{"compound": "PdNi9Al2", "space_group": "P4/mmm", "system": "-3% biaxial strain in the (001) plane", "method": "rSCAN", "calculated VBM–CBM gap [eV]": 0.0}
{"compound": "Ga2PAs", "space_group": "P3m1", "method": "GFN1-xTB (tight binding)", "bulk modulus [GPa]": 63}